First-principles data

According to LDA, ordered MoS1.5Se0.5 (#156) (under +1.2% shear between [11-20] and [0001]) has a hole mass (harmonic mean over directions) of 0.793 m_e, an energy relative to the unstrained cell of 0.161 meV/atom and a shear stress of 0.250 GPa. At the rev-vdW-DF2 level, TeBr2 (#136) (under 1 GPa) shows a hole mass (harmonic mean over directions) of 0.374 m_e. At the PBE level, K2Na2GeSe4 (#70) shows a hole mass (harmonic mean over directions) of 0.989 m_e. According to PBEsol, YSc2InN4 (R-3m) (-3.6% uniaxial strain along [0001], other dimensions held) has a hole mass (harmonic mean over directions) of 0.572 m_e, an energy relative to the unstrained cell of 19.25 meV/atom and a uniaxial stress, positive in tension of -13.81 GPa.